DFT results

Crystal; Space group; Functional; Result
tetragonal Sn₂AgMgLa; I4̄m2, tetragonal; r2SCAN; density of states at the Fermi level with spin-orbit coupling 0.60 per eV per atom
rhombohedral Cu₅Ge₂; R3m, rhombohedral; r2SCAN; "absorptive part of the interband relative permittivity at 3 eV 16; absorptive part of the interband relative permittivity at 5 eV 7.0"